A freestanding 3-nm-thick (111)-oriented thin film of Ni (Fm-3m) (15 atomic layers thick, [1-21] transport direction, T = 300 K) was studied in r2SCAN on rescaled PBEsol geometries (remark: not checked against measurements), where its width-normalized ballistic conductance equals 56.0 G₀/nm, its Sharvin conductance per unit cross section GSh/A equals 1.44 ×10¹⁵ S/m², its per-area ballistic conductance ratio (G/A)/(G/A)_bulk equals 0.858, its bulk-normalized conductivity (CRTA, same τ as bulk) equals 0.893 and its ratio of majority-spin to total ballistic conductance equals 36 %.